First-principles data

Task: estimate the r2SCAN meta-GGA result for ScRu2Ge2 [I4/mmm].
Answer: net magnetization 0.00 Bohr magnetons per atom

Q: What does r2SCAN meta-GGA give for Be₃Al₆GeSi₂N₁₂ [Pc]?
A: The net magnetization is 0.00 Bohr magnetons per atom.

Q: What does GGA-PBEsol give for ScHf2Ni9 [R-3m]?
A: The net magnetization is 0.00 Bohr magnetons per atom.

Q: What does r²SCAN+rVV10 give for MgZnBi [P-3m1]?
A: The net magnetization is 0.00 Bohr magnetons per atom.

Task: estimate the revTPSS result for Mn₂Ni₆GaGe [R-3m].
Answer: net magnetization 0.17 Bohr magnetons per atom

Q: What does r2SCAN meta-GGA give for BaAg₄ [I4/mmm]?
A: The net magnetization is 0.00 Bohr magnetons per atom.

Task: estimate the r2SCAN meta-GGA result for V₂Mn₃Ge [Immm].
Answer: net magnetization 0.83 Bohr magnetons per atom

Q: What does r2SCAN meta-GGA give for Co₃Ga₂ [I4/mmm] (remark: the magnetic order is undecided)?
A: The net magnetization is 0.56 Bohr magnetons per atom.

Task: estimate the r2SCAN meta-GGA result for C15 ScCo₂.
Answer: net magnetization 0.70 Bohr magnetons per atom

Q: What does r2SCAN meta-GGA give for cubic double perovskite barium bismuthate?
A: The net magnetization is 0.00 Bohr magnetons per atom.

Q: What does r2SCAN meta-GGA give for Ba2ScCrN4 [P-1] (remark: the magnetic order is undecided)?
A: The net magnetization is 0.02 Bohr magnetons per atom.

Task: estimate the r2SCAN meta-GGA result for Sr₂Ga₂Si₃O₉ [R3].
Answer: net magnetization 0.00 Bohr magnetons per atom

Task: estimate the r2SCAN meta-GGA result for InRuO₃ [P2/c].
Answer: net magnetization 0.00 Bohr magnetons per atom

Task: estimate the r²SCAN+U result for NiCoIr₂O₆ [Pmn2₁].
Answer: net magnetization 0.00 Bohr magnetons per atom

Task: estimate the r²SCAN+U result for NaCu2O3 [Cmmm].
Answer: net magnetization 0.00 Bohr magnetons per atom

Q: What does r²SCAN+U give for La₃Ni₂IrO₉ [C2/c] (remark: the magnetic order is undecided)?
A: The net magnetization is 0.13 Bohr magnetons per atom.